DFT results

| formula | symmetry | system | method | result |
|---|---|---|---|---|
| rhombohedral La3 Ni1 Pt8 | R-3m, #166 | Y substitutional on La (YLa) (20-fold site), 1-in-12 replacement | r2SCAN | electronic density of states near the Fermi level (within about 0.4 eV) 0.643 states/eV per atom |
| tetragonal Cu4 La2 Mg1 Si3 | P-4m2, #115 | Ca substitutional on Mg (CaMg), 1-in-4 replacement | LDA | electronic density of states near the Fermi level (within about 0.4 eV) 0.435 states/eV per atom |
| triclinic Ir4 Nb1 Ta1 | P1, #1 | - | LDA | electronic density of states near the Fermi level (within about 0.4 eV) 0.680 states/eV per atom |
| cubic Cd3 Zr1 | Pm-3m, #221 | neutral C interstitial (C_{i}), 32 atoms per supercell | GAM | electronic density of states near the Fermi level (within about 0.4 eV) 0.632 states/eV per atom |
| hexagonal Co2 Mo1 | P63/mmc, #194 | - | r2SCAN | electronic density of states near the Fermi level (within about 0.4 eV) 1.449 states/eV per atom; G_VRH 138.8 GPa; Young's modulus E in the Hill approximation 359.7 GPa; C11 512.7 GPa; C12 196.7 GPa; C13 175.3 GPa |
| InSb-IV | Cmcm | - | OFR2 | electronic density of states near the Fermi level (within about 0.4 eV) 0.341 states/eV per atom |
| A15 V3Pd | - | Re substitutional on vanadium (Re_{V}), 1-in-24 replacement | HSE06 | electronic density of states near the Fermi level (within about 0.4 eV) 0.808 states/eV per atom |
| tetragonal Al1 Co1 Ga4 | I4/mcm, #140 | - | HISS | electronic density of states near the Fermi level (within about 0.4 eV) 0.221 states/eV per atom |
| tetragonal Ba1 Ga1 Pt1 Sn2 | I4mm, #107 | - | r2SCAN | electronic density of states near the Fermi level (within about 0.4 eV) 0.356 states/eV per atom |
| tetragonal Ag2 Cu1 Mg1 | I-4m2, #119 | - | HSE06 | electronic density of states near the Fermi level (within about 0.4 eV) 0.241 states/eV per atom |
| tetragonal Au4 Sc1 V1 | P4/mmm, #123 | neutral Sc-site vacancy (v_{Sc}), 24 atoms per supercell | HSE06 | electronic density of states near the Fermi level (within about 0.4 eV) 0.335 states/eV per atom; degree of spin polarisation around EF -4.47 %; total magnetic moment per cell 10.57 μB; maximum local spin moment 2.524 μB |
| Ni2B | I4/mmm | - | PBEsol | electronic density of states near the Fermi level (within about 0.4 eV) 0.411 states/eV per atom |